Simulation summary

| Formula | Space group | experimental value | Theory | Remark | Result |
|---|---|---|---|---|---|
| SnAl2GaKP4 | P3m1, No. 156 | - | r2SCAN+rVV10 | - | net spin moment 0.00 μ_B/atom |
| AlRa3N3 | P2_1/c, No. 14 | - | revTPSS | - | formation energy from the elements -0.57 eV per atom |
| Al3Mg3N5 | R3m, No. 160 | Al3Mg3N5 (hexagonal): density = 3.05 g/cm³ | r2SCAN | - | ρ_calc 3.02 g/cc; energy above the lowest-energy combination of other phases 70 meV atom⁻¹; energy of cohesion 4.86 eV per atom |
| LaAgSn2(P2S6)2 | P1 | - | r2SCAN | - | elastic shear modulus 14 GPa; Young's modulus E 35 GPa |
| Cu2SiTe3 | Pnma, No. 62 | - | r2SCAN+rVV10 | - | K0 36 GPa |
| Re3CoOs | Amm2 | - | r2SCAN | - | theoretical electronic band gap 0.00 eV |
| Pd2Rh2Sr3Ba2Ge4H5F | Imm2, No. 44 | - | PBEsol | - | theoretical electronic band gap 0.00 eV |
| Sc3SiN2(21-30) slab | P6_3/mmc, No. 194 | - | r2SCAN | - | surface energy γ 1.72 J/m^2 |
| GaIn5Ni3Li6O15 | C2/c, No. 15 | - | r2SCAN | - | V/N 10.1 Å³/atom |
| TiSr2GeO6(110) slab | Fm-3m, No. 225 | - | r2SCAN | - | surface energy γ 1.32 J/m^2 |
| Hf4PdBa5O14(001) slab | P4/m, No. 83 | - | r2SCAN+rVV10 | - | valence band maximum below the vacuum level 3.49 eV |
| calcite-type FeBO3 | R-3c, No. 167 | - | r2SCAN+U | without LO-TO splitting | top zone-centre optical mode 1227 cm-1 |